Calculated properties

* La3Y2Ir2 (C2/m, monoclinic): r2SCAN wavelength at the reflectance minimum 460 nm, reflectivity at the dip 44 %
* Ba2NiTaO6 (Fm-3m, cubic): r2SCAN+U wavelength at the reflectance minimum 640 nm, reflectivity at the dip 1 %
* HfPd3Ga2 (P-3m1, trigonal): r2SCAN wavelength at the reflectance minimum 410 nm, reflectivity at the dip 39 %
* AcCu2GeSi (I4mm, tetragonal): r2SCAN wavelength at the reflectance minimum 390 nm, reflectivity at the dip 45 %
* Ca4BiAsN (Cmcm): r2SCAN+rVV10 wavelength at the reflectance minimum 680 nm, reflectivity at the dip 4 %
* Mg4Pt2AlGe (P-6m2, hexagonal): r2SCAN wavelength at the reflectance minimum 720 nm, reflectivity at the dip 51 %
* Ti2FeAu (P4/mmm): r2SCAN wavelength at the reflectance minimum 480 nm, reflectivity at the dip 47 %
* SrMg4Sn2 (P42/mnm, tetragonal): r2SCAN wavelength at the reflectance minimum 630 nm, reflectivity at the dip 55 %
* BaCaMg2Ga2 (P-3m1, trigonal): r2SCAN wavelength at the reflectance minimum 550 nm, reflectivity at the dip 46 %
* YScIn (I4mm, tetragonal): r2SCAN wavelength at the reflectance minimum 530 nm, reflectivity at the dip 47 %
* Mg4BiSbN (Cmcm): r2SCAN wavelength at the reflectance minimum 720 nm, reflectivity at the dip 18 %
* Sc4Rh2PdAu (R-3m, rhombohedral): r2SCAN wavelength at the reflectance minimum 480 nm, reflectivity at the dip 27 %